Simulation summary

| Crystal | Case | Functional | Remark | log10 of the Si3N4/SiO2 uptake rate ratio at 150 °C | log10 of the Si3N4/SiO2 uptake rate ratio at 250 °C | log10 of the Si3N4/SiO2 uptake rate ratio at 350 °C |
|---|---|---|---|---|---|---|
| amorphous Si3N4 with 4.3 NH2/nm² and 4.3 NH/nm² vs amorphous SiO2 with 4.1 OH/nm² | initial uptake of bis(tert-butylimido)bis(dimethylamido)molybdenum with no inhibitor, precursor supplied at 10 Pa | transition-state theory on r²SCAN+rVV10 (no better than guessing on published processes) | this method missed its lab check on sticking probabilities; first steps on ideal surfaces, not a film's selectivity; one patch of a glass that a learned potential made; the slab has a lower form; this approach missed its lab check on selectivity; uptake on SiO2 may be too high | -4.6 | -5.5 | -6.0 |